compound  space group  system  method  remark  result
NaHgGaBr4  C2/m, no. 12  -  r2SCAN+rVV10  -  magnitude of CQ(Hg) 21.8 MHz; highest NQR transition frequency for Hg 11.0 MHz
Sr4BiAsO  I4mm, no. 107  conduction electrons  HSE06 with spin–orbit coupling  -  maximum S²σ/τ at 300 K for abs(S) ≥ 100 μV/K 2.6 ×10¹⁰ W/(m K² s); maximum S²σ/τ at 600 K for abs(S) ≥ 100 μV/K 9.1 ×10¹⁰ W/(m K² s); maximum S²σ/τ at 900 K for abs(S) ≥ 100 μV/K 24 ×10¹⁰ W/(m K² s)
Ga2AsP(001)/ScPd2Ga interface  -  -  r2SCAN  -  interfacial energy 0.60 J/m²
CsFePuS3  P2_1/m, no. 11  -  r2SCAN+rVV10  -  plutonium 5f band centre (filled states only, Fermi level at zero) -0.98 eV; number of electrons in occupied 3p states per S atom 4.7; sulfur 3p band centre (filled states only, Fermi level at zero) -3.34 eV
Fm-3m PbS(111) on R-3m Ca2AsI(0001)  -  -  r2SCAN+rVV10 with HSE06 band edges  this method missed its lab check  conduction-band edge of PbS above that of Ca2AsI -1.59 eV
InNpI4  C2/c, no. 15  -  r2SCAN+rVV10  -  hull distance 65 meV per atom
IrTeSe4  C2/m, no. 12  193Ir nuclear gamma resonance (NGR) spectrum  r2SCAN+rVV10  -  quadrupole splitting ΔEQ of Ir 1.56 mm/s; EFG Vzz (Ir) 9.16 ×10²¹ V/m²; η of the EFG at Ir 0.82
1L-HfNCl/1L-BiITe  -  -  HSE06 with a spin-orbit shift  -  calculated band gap of BiITe 0.974 eV; calculated band gap of HfNCl 3.373 eV
MgH2Se2O8  P2_1/c, no. 14  evaluated at temperature T = 300 K  r2SCAN  -  100 × τ_4ph⁻¹/τ_total⁻¹ for heat-carrying modes 10; 100 × κC/(κP + κC) 15
Ni6IrPd  P4/mmm, no. 123  -  r2SCAN  -  EFG Vzz (Ir) -1.62 ×10²¹ V/m²; η of the EFG at Ir 0.00; magnitude of CQ(Ir) 31.9 MHz; highest NQR transition frequency for Ir 16.0 MHz
Rb8I4Br3  C2/m, no. 12  -  r2SCAN+rVV10  -  n-type DOS effective mass 0.80 m_0; effective density of states at the conduction band edge at 300 K 1.8e+19 cm⁻³; gap to the next-higher conduction band in the same spin channel 0.91 eV; effective hole mass 3.7 m_0; m*_DOS,h 3.7 m_0; effective density of states at the valence band edge at 300 K 1.8e+20 cm⁻³
Ti2V2Mo  C2/m, no. 12  -  r2SCAN  -  elastic constant C15 -10.4 GPa; elastic constant C25 -2.4 GPa
RbRuH2Cl8  P-1, no. 2  -  r2SCAN+rVV10 shifted to the HSE06 gap  -  direct contribution to the absorption coefficient at 589 nm 12 per μm
Ir2CrAl  I4/mmm, no. 139  193Ir nuclear gamma resonance (NGR) spectrum  r2SCAN  -  quadrupole splitting ΔEQ of Ir 2.73 mm/s; EFG Vzz (Ir) 17.7 ×10²¹ V/m²; η of the EFG at Ir 0.01
Bi2IrO6  P4_2/mnm, no. 136  -  r2SCAN  -  magnitude of CQ(Ir) 344 MHz; highest NQR transition frequency for Ir 172 MHz
MgHg3Se4  P-43m, no. 215  Hg self-interstitial (Hg_i), in the growth regime where the defect forms most readily  r2SCAN+rVV10 with HSE06 band edges  further charges may be stable  E_form (EF at midgap) 0.05 eV